First-principles data

formula & system & method & Ge–I distance of the newly created bond at the product geometry [Å] \\
\hline
(2×1)-reconstructed Ge(100) surface with each dimer atom capped by a single H & etch step (*Ge)2(*GeH)Ge• + CF3I(g) → (*Ge)2(*GeH)GeI + CF3(g) (the dangling bond taking I from CF3I), simulation cell of 1.28 nm² & r²SCAN+rVV10 & 2.56 \\